First-principles data

## Ca2Au4Zn3Ga [#21], silver replacing gold (site 3 of 3), 1/12 substitution
hybrid DFT (HSE06) results
substitution energy E_sub: 0.91 eV

## LaNi3Zn2, slab cut parallel to the (110) plane, film thickness ~12 Å, plane indexed on the ordered lattice, Co replacing the outermost Ni atoms
hybrid DFT (HSE06) results
electronic DOS in a window of about ±0.2 eV centered on the Fermi energy: 0.349 states/eV per atom
spin polarisation in the vicinity of the Fermi level: -8.83 %
largest single-site spin moment (m_max): 1.868 μ_B

## β-MgMoO4, vanadium replacing molybdenum (site 2 of 2), 1/4 substitution
hybrid DFT (HSE06) results
substitution energy E_sub: 0.87 eV

## (0001) Fe3In surface [#194], t_film = 8.4 Å
WC results
total magnetic moment per atom: 1.81 μB/atom